Calculated properties

[GGA-PBEsol] LiCuClBr (P3m1), (112̄0) slab, t_film = 7.8 Å: mean nearest-neighbor separation = 2.296 Å, film thickness (nucleus to nucleus) = 6.319 Å, smallest interatomic separation = 2.220 Å
[GGA-PBE] ZnO, (101̄0) surface slab, thickness ~11 Å, Mg replacing the outermost Zn atoms: mean nearest-neighbor separation = 1.949 Å, vertical distance between the top and bottom atoms = 9.401 Å, distance from a substituted site to the nearest host atom in the film = 1.895 Å
[GGA-PBE] RuO2 (P42/mnm), (001) surface, 6.2 Å film: mean nearest-neighbor separation = 1.871 Å, film thickness (nucleus to nucleus) = 4.568 Å, smallest interatomic separation = 1.836 Å
[r²SCAN] Ti₂ZrCN₂ (I4mm), (110) slab, t_film = 4.4 Å: mean nearest-neighbor separation = 2.083 Å, film thickness (nucleus to nucleus) = 2.308 Å, smallest interatomic separation = 2.035 Å
[GGA-PBEsol] In₂AlSb₃ (P3m1), (112̄0) slab, t_film = 9.1 Å: mean nearest-neighbor separation = 2.738 Å, film thickness (nucleus to nucleus) = 7.625 Å, smallest interatomic separation = 2.655 Å
[GGA-PBE] FeB-type TiSi, (100) slab, t_film = 13.1 Å: mean nearest-neighbor separation = 2.469 Å, film thickness (nucleus to nucleus) = 11.41 Å, smallest interatomic separation = 2.383 Å
[PBE+D3(BJ)] ε-GaTe, isolated sheet, number of layers: 3: mean nearest-neighbor separation = 2.564 Å, vertical distance between the top and bottom atoms = 21.61 Å, average interlayer distance d = 8.297 Å
[GGA-PBEsol] TiNbN₂ (P6̄m2), (112̄0) slab, t_film = 7.3 Å: mean nearest-neighbor separation = 2.057 Å, film thickness (nucleus to nucleus) = 5.697 Å, smallest interatomic separation = 1.941 Å
[GGA-PBEsol] VW₂, (001) surface slab, approx. thickness: 13 Å, orientation: {110} (parent cubic basis), substitution: Re for outermost W: mean nearest-neighbor separation = 2.543 Å, vertical distance between the top and bottom atoms = 10.46 Å, distance from a substituted site to the nearest host atom in the film = 2.481 Å
[GGA-PBE] TiTaSi₄ (F222), (110) slab, t_film = 8.3 Å: mean nearest-neighbor separation = 2.520 Å, film thickness (nucleus to nucleus) = 7.315 Å, smallest interatomic separation = 2.474 Å
[GGA-PBEsol] AuNiSn, (001) film, about 12 Å thick, with Sb for the outermost Sn: mean nearest-neighbor separation = 2.647 Å, vertical distance between the top and bottom atoms = 9.973 Å, distance from a substituted site to the nearest host atom in the film = 2.735 Å
[GGA-PBEsol] In₂Al₂N₃As (Cm), (010) slab, t_film = 3.5 Å: mean nearest-neighbor separation = 1.938 Å, film thickness (nucleus to nucleus) = 4.547 Å, smallest interatomic separation = 1.784 Å
[GGA-PBEsol] ordered TiSi₀.₅Ge₀.₅ (P6̄m2), (112̄0) slab, t_film = 3.5 Å: mean nearest-neighbor separation = 2.482 Å, film thickness (nucleus to nucleus) = 2.035 Å, smallest interatomic separation = 2.470 Å
[GGA-PBEsol] SnPbSSe (P3m1), (112̄0) slab, t_film = 8.1 Å: mean nearest-neighbor separation = 2.711 Å, film thickness (nucleus to nucleus) = 6.099 Å, smallest interatomic separation = 2.694 Å
[r²SCAN] CaCd₂P₂ (P3̄m1), (112̄0) slab, t_film = 8.6 Å: mean nearest-neighbor separation = 2.659 Å, film thickness (nucleus to nucleus) = 6.630 Å, smallest interatomic separation = 2.589 Å
[LDA] rocksalt ZrN (Fm3̄m), (110) slab, t_film = 4.8 Å: mean nearest-neighbor separation = 2.198 Å, film thickness (nucleus to nucleus) = 3.056 Å, smallest interatomic separation = 2.182 Å